DFT results

SiSb₃ (R-3m)
functional: SCAN+rVV10
formation energy: 0.2 eV per atom